First-principles data

Nb4Fe2Ge [Cmmm] (double counting: fixed, bands: r2scan, kelvin: 600) was studied in r²SCAN+DMFT at 600 K with a fixed double counting, paramagnetic, where its DMFT bandgap Eg in the PM phase equals 0.0 eV, its max. long-lived local moment mz (DMFT, PM phase) equals 0.80 Bohr magnetons and its largest instantaneous local magnetic moment along one axis from DMFT equals 1.92 Bohr magnetons. Within r²SCAN, Mn4As3 [C2/m] is found to have a volume of 17.1 Å^3/atom. the Mn3Pd(02-21) surface [R-3m] was studied in r²SCAN, where its specific surface energy equals 1.64 J/m². AgScMoO5 [Pca21] was studied in the learned potential PET-MAD, at its own relaxed structure and not DFT's, where its V0 (MLIP-relaxed structure) equals 12.69 Å^3/atom, its formation energy ΔEf with structures relaxed and evaluated by a machine-learned interatomic potential equals -2.296 eV atom⁻¹ and its machine-learned force field energy above the hull of competing phases at MLFF-optimised geometries equals 36 meV atom⁻¹. TiNbSn2 [P1] was studied in r²SCAN, where its volume equals 20.2 Å^3/atom. Within r²SCAN, Au2Al3Si5 [P2/c] is found to have a calculated band-gap energy of 0.00 eV. LiYTeS [P3m1] was studied in r²SCAN+rVV10, where its volume equals 26.3 Å^3/atom. Within r²SCAN, TiWN3 [P2/m] is found to have a ΔEf of -1.00 eV atom⁻¹. NaBaFe3O6 [Ia-3] was studied in r²SCAN+U, where its magnetic moment per atom equals 0.00 μ_B/atom. Mg3MoN4 [Pmmn] was studied in r²SCAN, where its volume equals 10.1 Å^3/atom. ZrMnB4 [P6/mmm] was studied in r²SCAN, where its ΔEf equals -0.67 eV atom⁻¹. BaFe6O10 [F23] was studied in r²SCAN+U, where its incompressibility equals 70 GPa. Nb12CrGa5C6 [P-62m] (double counting: fixed, bands: r2scan, kelvin: 600) was studied in r²SCAN+DMFT at 600 K with a fixed double counting, paramagnetic, where its DMFT bandgap Eg in the PM phase equals 0.0 eV and its instantaneous local moment from dynamical mean-field theory equals 2.72 Bohr magnetons. Within r²SCAN, Y2Pt3Si [P21/m] is found to have a ΔEf of -1.25 eV atom⁻¹. the Ti2VMn(100) surface [Fm-3m] was studied in r²SCAN, where its specific surface energy equals 1.92 J/m². Within PBEsol, In3B4 [P-3m1] is found to have a ΔEf of 0.10 eV atom⁻¹. Within r²SCAN, orthorhombic cobalt diselenide [Pnnm] is found to have a shear modulus G of 52 GPa and a Young's modulus E of 132 GPa. Ti2RuO6 [P-421m] was studied in r²SCAN+U, where its shear modulus G equals 109 GPa and its Young's modulus E equals 285 GPa. Within r²SCAN, the YPd4Au7(01-2) surface [P-1] is found to have a vacuum work function of 4.70 eV. Within r²SCAN+U, Mg3Pd5Ti3O19 [P-1] is found to have a shear modulus G of 89 GPa and a Young's modulus E of 231 GPa. Within r²SCAN+rVV10, the (010) surface of ZnAlSbSe [Pca21] is found to have a specific surface energy of 0.38 J/m². ScRhP [Pnma] was studied in r²SCAN, where its shear modulus G equals 94 GPa and its Young's modulus E equals 240 GPa. Hf2Te5 [P21/m] was studied in r²SCAN, where its magnetic moment per atom equals 0.00 μ_B/atom. calcite-type aluminium orthoborate [R-3c] was studied in diffusion Monte Carlo on cohesion (with LDA's fixed nodes, against r²SCAN), where its diffusion Monte Carlo correction to the cohesive energy equals -0.04 eV atom⁻¹. Within PBEsol, ScMoFeRu3Ga2 [Cmme] is found to have a ΔEf of -0.31 eV atom⁻¹. InSbSe [Pm] was studied in HSE06, with r²SCAN's spin-orbit correction, where its calculated absorber band gap in the cell equals 1.31 eV. K6PbMgSc4S12 [P2/m] was studied in an optimally tuned hybrid with spin-orbit coupling, where its calculated band-gap energy equals 1.90 eV. Within r²SCAN+U, Ni2MnF6 [P42/mnm] is found to have a volume of 11.8 Å^3/atom. Within r²SCAN, Mg5P3I [Pmma] is found to have a volume of 25.5 Å^3/atom. GeSi2Se6 [Fdd2] was studied in r²SCAN+rVV10, where its calculated Eg^dir equals 2.27 eV. Sc2TaS5 [P2/c] was studied in r²SCAN+rVV10, where its ΔEf equals -1.81 eV atom⁻¹. CaAs2Se4 [Pc] was studied in r²SCAN, where its ΔEf equals -0.71 eV atom⁻¹.